DFT results

Task: estimate the RPBE//rev-vdW-DF2 result for the decomposition of SiH$_4$* to SiH$_3$* + H* over Mo(110) in the presence of coadsorbed cyclopentadienyl (Cp) at 2.3 nm⁻² (in-plane cell area 1.75 nm²) (remark: the clean surface's value is doubtful; the clean surface's cell may differ in width).
Answer: coverage-induced shift of the transition-state energy from its clean-surface value, both relative to the gas phase 0.32 eV